Simulation summary

r2SCAN meta-GGA predicts that Cu₂MnSnO₄ (#31) has a largest single-site spin moment (m_max) of 4.430 μB.